DFT results

- GeSb2SeTe3, freestanding sheet, in-plane εxx = εyy = +2%: optB88-vdW strain energy per atom 5.831 meV atom⁻¹, average in-plane stress (tensile positive) 1.988 N/m
- W3GeSi5 (space group Cm, No. 8), uniaxial [010] strain of +3%, laterally clamped: LDA strain energy per atom 17.34 meV atom⁻¹, applied uniaxial stress (σ > 0 for tension) 13.25 GPa
- LiAgCl2 (space group R-3m, No. 166), uniaxial [1-100] strain of +1.6%, laterally clamped: PBEsol strain energy per atom 0.619 meV atom⁻¹, applied uniaxial stress (σ > 0 for tension) 0.845 GPa
- YSc (space group P-6m2), +1.2% biaxial strain in the (0001) plane: PET-MAD-S 1.6 (machine-learned potential) strain energy per atom 2.346 meV atom⁻¹, mean in-plane normal stress in the tension-positive convention 1.056 GPa